DFT results

| formula | space group | system | method | remark | theoretical band gap [eV] | measured |
|---|---|---|---|---|---|---|
| Ta2O5 | I4/mmm | at 2 GPa | PBE | - | 1.73 | Ta2O5 (phase not stated) at ambient pressure: band gap 4.2 eV (300 K) |
| Cd3S2Se | P2/m | - | PBE+rVV10L | - | 0.00 | - |
| Ca3Zr3Sn2C2 | P-4m2 | +1% biaxial strain in the (100) plane | AM05 | - | 0.00 | - |
| In3AsSb2 | I-4m2, No. 119 | (100) in-plane biaxial strain of +1.5% | PBE | - | 0.00 | - |
| gamma-HMnO2 | - | at a pressure of 8 GPa | r2SCAN | doubtful | 0.97 | - |
| Ga2PSb | P-4m2, No. 115 | (001) in-plane biaxial strain of +1% | HSEsol | - | 0.82 | - |
| CsAgO | I4/mmm | -1% biaxial strain in the (001) plane | HSE06 | - | 2.78 | - |
| BiSnSbS4 | - | atomically thin sheet | WC | - | 0.58 | - |